Computed values

We ran DFT-r2SCAN on interstitial Ar (Ar_i) in hafnon (HfO4Si) (remark: the guest may have taken a host atom's site) and found that its Bader charge of the Ar atom (defect charge +2) is 0.00 e.